Calculated properties

Compound; System; Theory; Remark; Result
Ru(0001), with a full layer of H in fcc hollows; "C atom (in C12H31MoN4, which has no bond to the surface; bonded to 3 H and C; one of 6 alike) of reacted Mo(NtBu)2(NMe2)2 (turned into C12H31MoN4 (with H from the slab, with no bond to the surface)), coverage 0.63 per nm²"; PBEsol ΔSCF on r2SCAN+rVV10 geometries; "not checked against measurements; other products may be lower; the hole is probably overscreened in this small cell; a charge-transfer final state, so the main line may lie higher"; core-level C 1s binding-energy shift (relative to C bonded to 3 H and C in gaseous Mo(NtBu)2(NMe2)2, after adding the adsorbate-free surface's work function) 0.95 eV
gaseous trihydrido(trimethylamine)aluminium (AlH3(NMe3)); "C atom (bonded to 3 H and N; one of 3 alike), isolated molecule"; CCSD(T) with a fixed core hole on r2SCAN+rVV10 geometries; its lab check passed, but lacked some of these elements; core-level C 1s binding-energy shift (relative to C bonded to 4 H in gaseous CH4) 1.40 eV
OH-terminated α-cristobalite SiO2(101) bearing 4.9 single Si–OH groups per square nanometer; "C atom (in C6H19BHfN3O2; bonded to 3 H and N; one of 6 alike) of the adsorbed product of the step B-O-H* + Hf(NMe2)4 → B-O-Hf(NMe2)3* + HNMe2 (earlier: BCl3 binds at O-H and loses Cl as HCl, then H2O replaces the grafted group's Cl with OH, releasing HCl (twice)), adsorbed at an areal density of 0.61/nm²"; r2SCAN ΔSCF on r2SCAN+rVV10 geometries; "not checked against measurements; the product may have lower forms"; "core-level C 1s binding-energy shift (relative to C bonded to 3 H and N in gaseous Hf(NMe2)4, a mean over 8 such atoms) -0.16 eV; initial-state part of the C 1s shift (relative to C bonded to 3 H and N in gaseous Hf(NMe2)4, a mean over 8 such atoms) 0.31 eV; final-state (screening) part of the C 1s shift (relative to C bonded to 3 H and N in gaseous Hf(NMe2)4, a mean over 8 such atoms) -0.47 eV"
bare NiAl (110) substrate; C atom (bonded to 3 H and C) of intact adsorbed EtNH2, adsorbed at an areal density of 1.08/nm²; PBEsol ΔSCF on r2SCAN+rVV10 geometries; "not checked against measurements; the hole is probably overscreened in this small cell; a charge-transfer final state, so the main line may lie higher"; core-level C 1s binding-energy shift (relative to C bonded to 3 H and C in gaseous EtNH2, after adding the adsorbate-free surface's work function) 0.34 eV